Calculated properties

* gaseous AlEt2, name: diethylaluminium: binary-encounter-Bethe (BEB) theory on G0W0 levels//ωB97X-D3(BJ) (remark: not checked against measurements) 8 eV total electron ionisation (EI) cross-section 0.183 Å², 10 eV total electron ionisation (EI) cross-section 0.712 Å², 12 eV total electron ionisation (EI) cross-section 1.43 Å², 15 eV total electron ionisation (EI) cross-section 3.39 Å², 20 eV total electron ionisation (EI) cross-section 7.29 Å², 30 eV total electron ionisation (EI) cross-section 12.4 Å²
* gaseous MoCl(NCMe)2, name: bis(acetonitrile)chloromolybdenum: binary-encounter-Bethe (BEB) theory on G0W0 levels//ωB97X-D3(BJ) (remark: not checked against measurements) 8 eV total electron ionisation (EI) cross-section 0.0146 Å², 10 eV total electron ionisation (EI) cross-section 0.468 Å², 12 eV total electron ionisation (EI) cross-section 1.27 Å², 15 eV total electron ionisation (EI) cross-section 3.74 Å², 20 eV total electron ionisation (EI) cross-section 8.75 Å², 30 eV total electron ionisation (EI) cross-section 15.7 Å²
* gaseous Mo(OH), name: hydroxomolybdenum: binary-encounter-Bethe (BEB) theory on G0W0 levels//ωB97X-D3(BJ) (remark: not checked against measurements) 8 eV total electron ionisation (EI) cross-section 0.0754 Å², 10 eV total electron ionisation (EI) cross-section 0.860 Å², 12 eV total electron ionisation (EI) cross-section 1.79 Å², 15 eV total electron ionisation (EI) cross-section 3.24 Å², 20 eV total electron ionisation (EI) cross-section 5.14 Å², 30 eV total electron ionisation (EI) cross-section 7.28 Å²
* gaseous AlH2(PH3), name: dihydrido(phosphine)aluminium: binary-encounter-Bethe (BEB) theory on G0W0 levels//ωB97X-D3(BJ) (remark: not checked against measurements) 8 eV total electron ionisation (EI) cross-section 0.386 Å², 10 eV total electron ionisation (EI) cross-section 0.977 Å², 12 eV total electron ionisation (EI) cross-section 1.81 Å², 15 eV total electron ionisation (EI) cross-section 3.28 Å², 20 eV total electron ionisation (EI) cross-section 5.86 Å², 30 eV total electron ionisation (EI) cross-section 8.70 Å²